- gas-phase dissociation TMDSO → (CH3)2SiHOSiH(CH2)CH3 + H, parent molecule: 1,1,3,3-tetramethyldisiloxane: B2GP-PLYP-D3(BJ)//ωB97X-D3(BJ) (remark: not checked against measurements) BDE at 0 K 4.22 eV